r²SCAN predicts that hexagonal Ga$_2$In$_3$NiY$_3$ (P$\bar{6}$2m) has a permittivity at 633 nm (ε1) of -0.40 and a permittivity at 633 nm (ε2) of 25. r²SCAN predicts that tetragonal SnPd$_4$SrP$_2$ (P4/mmm) has a permittivity at 633 nm (ε1) of -6.1 and a permittivity at 633 nm (ε2) of 11. r²SCAN predicts that Eu3Ni4Ga4 (I-43m) has a permittivity at 633 nm (ε1) of 2.0 and a permittivity at 633 nm (ε2) of 15. r²SCAN gives tetragonal Pd$_5$GeSb (P4/mmm) a permittivity at 633 nm (ε1) of -4.7 and a permittivity at 633 nm (ε2) of 18. r²SCAN predicts that RhGa3 (P42/mnm) has a permittivity at 633 nm (ε1) of 18 and a permittivity at 633 nm (ε2) of 23. r²SCAN gives cubic Zn$_4$Zr (Fm$\bar{3}$m) a permittivity at 633 nm (ε1) of 2.6 and a permittivity at 633 nm (ε2) of 23. r²SCAN predicts that monoclinic AuPd$_6$Sr$_2$Ge (C2/m) has a permittivity at 633 nm (ε1) of 1.3 and a permittivity at 633 nm (ε2) of 21. r²SCAN predicts that tetragonal AuMgBa$_2$ (P4/mmm) has a permittivity at 633 nm (ε1) of 0.61 and a permittivity at 633 nm (ε2) of 10. r²SCAN gives monoclinic Nb$_8$TaTi$_2$ (C2/m) a permittivity at 633 nm (ε1) of -5.7 and a permittivity at 633 nm (ε2) of 15. r²SCAN predicts that tetragonal AuPd$_2$Mg (P4/mmm) has a permittivity at 633 nm (ε1) of -4.4 and a permittivity at 633 nm (ε2) of 24. r²SCAN gives hexagonal ScPa$_2$B$_6$C$_3$ (P6/mmm) a permittivity at 633 nm (ε1) of 4.2 and a permittivity at 633 nm (ε2) of 17. r²SCAN predicts that tetragonal AlTaHf$_2$ (P4/mmm) has a permittivity at 633 nm (ε1) of 0.55 and a permittivity at 633 nm (ε2) of 22. r²SCAN predicts that tetragonal Ru$_2$VTa$_3$ (P4/mmm) has a permittivity at 633 nm (ε1) of 3.8 and a permittivity at 633 nm (ε2) of 28. r²SCAN gives orthorhombic Pd$_2$Ca$_2$As (Immm) a permittivity at 633 nm (ε1) of 6.5 and a permittivity at 633 nm (ε2) of 21. r²SCAN predicts that tetragonal Al$_3$Pt$_4$PdY$_2$ (P$\bar{4}$m2) has a permittivity at 633 nm (ε1) of -4.8 and a permittivity at 633 nm (ε2) of 16. r²SCAN predicts that tetragonal Zn$_3$WZr$_4$ (P4/mmm) has a permittivity at 633 nm (ε1) of 6.5 and a permittivity at 633 nm (ε2) of 21. r²SCAN predicts that monoclinic Ga$_2$Pt$_8$Ge (C2/m) has a permittivity at 633 nm (ε1) of -3.9 and a permittivity at 633 nm (ε2) of 22. r²SCAN predicts that TiNiPtGa (F-43m) has a permittivity at 633 nm (ε1) of 13 and a permittivity at 633 nm (ε2) of 16. r²SCAN predicts that tetragonal AlZn$_2$Ti (P4/mmm) has a permittivity at 633 nm (ε1) of 3.8 and a permittivity at 633 nm (ε2) of 18. r²SCAN gives tetragonal GaPd$_4$Sr$_2$Si$_3$ (P$\bar{4}$m2) a permittivity at 633 nm (ε1) of -13 and a permittivity at 633 nm (ε2) of 14. r²SCAN gives trigonal Ti$_2$NH (P3m1) a permittivity at 633 nm (ε1) of -2.8 and a permittivity at 633 nm (ε2) of 22. r²SCAN gives trigonal In$_3$AgLa$_2$ (P3m1) a permittivity at 633 nm (ε1) of 1.9 and a permittivity at 633 nm (ε2) of 27. r²SCAN predicts that orthorhombic Zn$_3$NiHf$_2$ (Pmm2) has a permittivity at 633 nm (ε1) of -1.2 and a permittivity at 633 nm (ε2) of 16. r²SCAN gives monoclinic Cu$_2$Ca$_6$Si$_7$ (C2/m) a permittivity at 633 nm (ε1) of 6.6 and a permittivity at 633 nm (ε2) of 13.